formula & symmetry & case & theory & remark & result \\
\hline
MoS2 & P63/mmc & Fe migration by the interstitial mechanism, bulk 2H, charge 0, unpaired electrons: 2 & DFT-r2SCAN & By the program's test, r2SCAN's top is a crossing of two electronic states, and not a smooth saddle; In r2SCAN, at the highest saddle, 1.0 electrons are in levels that lie above the host's conduction edge or under 0.15 eV below it, so they may be the host's, and the defect may not hold this charge there & migration barrier within the (0 0 1) plane 0.63 eV; upper bound on the 3D migration barrier 3.61 eV \\
Ba3Ge2B6O16(011) & #2 & terminated by half a layer of Ba, with B beneath, from the bulk band edges & DFT-r2SCAN & - & valence band maximum below the vacuum level 5.27 eV \\
MnTiO4 & P21/c & (11-1) surface, ending in O over MnTiO2 & r2SCAN+U & - & γ_surf 1.05 J/m^2 \\
ordered ZnTe0.5Se0.5 & #122 & missing Zn atom (VZn) & DFT-HSE06 & further charges may be stable & double acceptor level (−/2−) above E_v 0.71 eV; double acceptor level (−/2−) below E_c 1.57 eV \\
FeNF2(401) & #12 & F-terminated, with Fe beneath, from the bulk band edges & DFT-HSE06 & - & valence band maximum below the vacuum level 6.85 eV \\
bismuth(III) selenide & #12 & Bi-site Ni (NiBi), 4i site at (0.02, 0, 0.29) & r2SCAN+rVV10 with HSE06 band edges & - & donor level (+/0) above E_v 0.09 eV; donor level (+/0) below E_c 0.76 eV; acceptor level (0/−) above E_v 0.41 eV; acceptor level (0/−) below E_c 0.43 eV \\
GexSn1−xSe (x = 0.625) & #62 & random alloy & r2SCAN+rVV10 & - & enthalpy of mixing 5.9 meV atom⁻¹; interaction parameter of mixing Ω_mix 0.050 eV per shared site; D_calc 5.59 g cm⁻³; relative volume of mixing ΔV_mix/V_Vegard 0.5 % \\
Mg2NF & #141 & missing Mg atom (VMg), Δμ at the growth limit of lowest defect ΔH_f & r2SCAN with HSE06 band edges & - & defect formation energy of the +4 charge state for E_F at the valence band edge 3.81 eV; defect formation energy of the +1 charge state for E_F at the valence band edge 4.63 eV; defect formation energy of the -1 charge state for E_F at the valence band edge 5.42 eV; defect formation energy of the -2 charge state for E_F at the valence band edge 7.32 eV \\
Ni3PdSi4(120) & #25 & Ni3PdSi4-terminated, with Ni3PdSi4 beneath & DFT-r2SCAN & - & azimuthally averaged tensile surface stress 3.8 N/m \\
germanium & - & P–As complex (PGe–AsGe) & DFT-r2SCAN & - & complex binding energy for As(Ge)^{+} + P(Ge)^{+} ⇌ (As(Ge)-P(Ge))^{2+} (positive if bound) -0.58 eV \\
Mg2SnGeP4 & #82 & Sn-site vanadium & r2SCAN with HSE06 band edges & - & N_unpaired (q = +1) 0.00; N_unpaired (q = 0) 1; N_unpaired (q = -1) 2 \\
CaMgP2O7 & P-1 & (001) surface, ending in 2 O over O, from the bulk band edges & DFT-HSE06 & - & electron affinity (EA) 1.42 eV \\